Computed values

## RaAlInTe4 (I222)
HSE results
d_max from Ra to its first coordination shell: 3.730 Å